DFT results

At the r2SCAN meta-GGA level, a Ga atom (bonded to 4 O; 3.24 Å from the defect) at an O vacancy holding two H (charge +2; as one H on metal and a hydroxyl; the missing O was bonded to 2 In and 1 Ga; nearest metals Ga at 1.8 Å, In at 2.3 Å, In at 2.4 Å, Ga at 3.2 Å and In at 3.4 Å) in amorphous InGaZnO4 of low density (5.24 g/cm³) (remark: such values missed their lab check; a learned potential made the glass) shows a ⁷¹Ga C_Q of -22.7 MHz and an EFG tensor asymmetry of 0.65.